Computed values

Cs3BiSc2Te6 in C2/m, No. 12 by r²SCAN+rVV10 => Sc quadrupolar coupling constant CQ (absolute value) 1.59 MHz, highest NQR transition frequency for Sc 0.337 MHz
GdPtSi in I4_1md, No. 109 by r²SCAN => second-order elastic constant C11 177 GPa, second-order elastic constant C12 82.3 GPa, second-order elastic constant C13 109 GPa, second-order elastic constant C33 223 GPa, second-order elastic constant C44 41.0 GPa, second-order elastic constant C66 47.6 GPa
YS2 in C2/m, No. 12 by r²SCAN => second-order elastic constant C46 3.9 GPa
Cr3Rh in Pm-3n, No. 223 by r²SCAN => average Bader volume per Cr atom 11.5 Å3, average Bader volume per Rh atom 18.9 Å3
BaCa2Ag2Sn2 in R-3m, No. 166 by r²SCAN => Ba 5d PDOS at EF (states/eV/Ba atom) 0.15, Ca 3d PDOS at EF (states/eV/Ca atom) 0.13, Ag 4d PDOS at EF (states/eV/Ag atom) 0.013, Sn 5s PDOS at EF (states/eV/Sn atom) 0.001, Sn 5p PDOS at EF (states/eV/Sn atom) 0.093
Y2CoIrAl in Imm2, No. 44 by r²SCAN => bare plasma frequency ωpl 3.36 eV, rms electron group velocity at EF 3.79 ×10⁵ m/s, ρ0λ product 18.6 ×10⁻¹⁶ Ω m², ωp,min 2.67 eV, largest principal plasma frequency 4.32 eV, ρλ along the most favorable axis 13.1 ×10⁻¹⁶ Ω m²
ZnSb2O6 in P-31m, No. 162 by r²SCAN => Sb quadrupolar coupling constant CQ (absolute value) 82.5 MHz, highest NQR transition frequency for Sb 24.7 MHz, oxygen electric field gradient (Vzz) -11.6 ×10²¹ V/m², EFG asymmetry parameter η at the O site 0.27, O quadrupolar coupling constant CQ (absolute value) 7.16 MHz, highest NQR transition frequency for O 2.12 MHz
Cu3SbSe3 in Pnma, No. 62 by r²SCAN => average Bader volume per Cu atom 14.2 Å3, average Bader volume per Sb atom 25.6 Å3, average Bader volume per Se atom 25.6 Å3